| Crystal | Symmetry | Theory | Result |
|---|---|---|---|
| orthorhombic Cd₂PtO₄ (cadmium platinum oxide) | Pbam | r2SCAN meta-GGA | average atomic basin volume of cadmium from Bader analysis 14.2 Å3; average atomic basin volume of platinum from Bader analysis 12.8 Å3; average atomic basin volume of oxygen from Bader analysis 11.1 Å3 |
| Ba2NbVO6 | I4/mmm | r2SCAN+U | electron occupation of the 5p subshell per barium atom 5.9; occupied Ba 5p band centre relative to the VBM -11.66 eV; electron occupation of the 4d subshell per niobium atom 2.6; occupied Nb 4d band centre relative to the VBM -4.84 eV; electron occupation of the 3d subshell per vanadium atom 3.1; occupied V 3d band centre relative to the VBM -2.23 eV |